- cubic GaNiPdSc (F-43m): HSE06 hybrid DFT DOS near EF (about ±0.2 eV) 0.394 states/eV per atom, avg. Fermi velocity vF 7.685 10⁵ m/s
- orthorhombic NbTi2Sb (Ama2): DFT (PBEsol) DOS near EF (about ±0.2 eV) 1.410 states/eV per atom
- rhombohedral Al4RuNi2 (R3m): BEEF-vdW DOS near EF (about ±0.2 eV) 0.720 states/eV per atom
- GdAuCu4 (F-43m): PBEsol+U DOS near EF (about ±0.2 eV) 0.511 states/eV per atom, spin polarisation near the Fermi level -13.24 %
- cubic AlHgCoRh (F-43m): DFT (PBEsol) DOS near EF (about ±0.2 eV) 0.692 states/eV per atom, avg. Fermi velocity vF 3.143 10⁵ m/s, spin polarisation near the Fermi level -29.97 %, shear modulus (VRH average) 41.70 GPa, isotropic Young's modulus in the Voigt–Reuss–Hill (VRH) scheme 116.3 GPa, second-order elastic constant C11 221.0 GPa
- trigonal In2CuNi2 (P-3m1): r2SCAN meta-GGA DOS near EF (about ±0.2 eV) 0.567 states/eV per atom
- 1T-NbSe2, uniaxial strain ∥ [11-20]: -2.4%: DFT-LDA DOS near EF (about ±0.2 eV) 0.521 states/eV per atom, avg. Fermi velocity vF 5.397 10⁵ m/s, ΔE vs. the undeformed cell 5.831 meV per atom, uniaxial stress σ (positive in tension) -3.781 GPa
- rhombohedral ZnPt4Ta2Mg (R-3m): r2SCAN meta-GGA DOS near EF (about ±0.2 eV) 0.590 states/eV per atom
- MgPdAu6 (I4/mmm), -0.8% biaxial strain in the (001) plane: DFT-LDA DOS near EF (about ±0.2 eV) 0.306 states/eV per atom
- hexagonal Co6BGa2 (P-62m), spin-polarized, FM: MS-B86bl DOS near EF (about ±0.2 eV) 0.830 states/eV per atom, spin polarisation near the Fermi level -65.15 %, largest local magnetic moment (spin contribution) 1.539 μ_B
- tetragonal Cu2AgI4 (P-42m), under biaxial strain of +1% in the (110) plane: PBEsol+D3(BJ) DOS near EF (about ±0.2 eV) 0.837 states/eV per atom
- cubic IrTa (Pm-3m): rSCAN DOS near EF (about ±0.2 eV) 1.267 states/eV per atom, avg. Fermi velocity vF 4.979 10⁵ m/s
- Pd5AgP (P4/mmm): revTPSS DOS near EF (about ±0.2 eV) 0.479 states/eV per atom
- hexagonal GaMnHfC (P-6m2), ISPIN = 1: r2SCAN meta-GGA DOS near EF (about ±0.2 eV) 0.822 states/eV per atom, energy difference ΔE with respect to the ferromagnetically initialised state 468.6 meV per Mn atom
- orthorhombic Ni5Zn (Cmmm), same cell size and shape as MgNi5: rVV10 DOS near EF (about ±0.2 eV) 1.310 states/eV per atom, spin polarisation near the Fermi level -62.26 %, largest local magnetic moment (spin contribution) 0.476 μ_B, E_MCA (positive: easy axis, negative: easy plane) -0.010 meV per atom, uniaxial magnetocrystalline anisotropy constant Ku (positive for easy axis) -0.139 MJ/m³, local orbital moment on the most magnetic species 0.040 μ_B
- cubic NiLiNa2H6 (Fm-3m), at 3 gigapascals: DFT-LDA DOS near EF (about ±0.2 eV) 0.253 states/eV per atom